A Ga atom (bonded to 4 O; 2.38 Å from the defect) at interstitial H (charge +1; as a hydroxyl; nearest metals Zn at 2.2 Å, Zn at 2.4 Å, Ga at 2.4 Å, Zn at 2.5 Å and Zn at 2.5 Å) in non-crystalline In–Ga–Zn oxide with [In]:[Ga]:[Zn] = 1:3:2 was studied in r²SCAN (remark: such values missed their lab check; a learned potential made the glass), where its ⁷¹Ga C_Q equals 21.9 MHz and its quadrupolar asymmetry equals 0.48.

An F atom (bonded to C; one of 6 alike) of intact adsorbed hexafluorobutadiene on adsorbate-free Si(100) with buckled Si-Si dimers in a p(2×2) arrangement (surface coverage 0.85 nm⁻²) was studied in r2SCAN+rVV10, where its length of the F–C bond equals 1.36 Å and its height above the topmost non-hydrogen atom of the adsorbate-free surface equals 2.4 Å.

Within r2SCAN+rVV10, the reaction O-H* + HfCl4 → O-HfCl3* + HCl at a full inhibitor layer of butanal (bound by butanal + H* → C4H9O*; 3.0 per nm²) on hydroxylated m-ZrO2(-111) surface (4.5 bridging OH/nm²) (slab cell with a surface area of 1.33 nm²) (remark: not checked against measurements; a lower path may exist; from a constrained structure, not a true saddle; the top may be a constrained point on the way into the layer) is found to have a transition-state energy relative to the separated reactants of -0.20 eV and a ΔE_TS, inhibited minus uninhibited surface, each at its best site of 2.16 eV.

A Zn atom (neighbours O at 1.91, 1.96, 1.96 and 2.15 Å; nearest metal Zn at 2.87 Å; 2.56 Å from the defect) at interstitial H (charge +1; as a hydroxyl; nearest metals Zn at 2.5 Å, Zn at 2.5 Å, Zn at 2.6 Å, Zn at 2.7 Å and Ga at 3.2 Å) in amorphous In-Ga-Zn oxide (In:Ga:Zn = 1:1:4) was studied in HSE06 on r2SCAN geometries (remark: such values missed their lab check; a learned potential made the glass), where its QCC C_Q for Zn-67 equals -22.6 MHz and its quadrupolar asymmetry equals 0.86.